DFT results

When Mn migration by the vacancy mechanism in PtAl2 (Fm-3m) (on Al's site, paired with a vacancy of Al) is calculated with optB86b-vdW on r2SCAN geometries (remark: not checked against measurements), the solute-vacancy binding energy (positive if they attract) is -0.01 eV.

When hydrogen transfer from cyclo[C(CH3)(SiH2)CHCHCHCH]* to the Sc/Si-terminated ScSi(010) surface (forming cyclo[C(CH3)(SiH)CHCHCHCH]* + H*, axes c < a < b) is calculated with RPBE//rev-vdW-DF2, the activation barrier from the adsorbed reactant is 0.63 eV.